First-principles data

Nb4Ru2CoCu (Amm2)
functional: PBEsol+DMFT
largest long-lived d-shell local moment in the paramagnetic state: 0.264 μB
maximum equal-time d-shell moment: 1.753 μB
ratio of the quasiparticle effective mass to the band mass: 1.209

Fe5Pt4Ni (P4/mmm), +0.75% axial strain in the [001] direction
functional: DFT-r2SCAN
average DOS within approximately ±0.2 eV of the Fermi level: 0.650 states/eV per atom
DOS spin polarization near E_F: -57.50 %
largest atomic spin magnetic moment: 3.262 μB
applied uniaxial stress (σ > 0 for tension): 1.560 GPa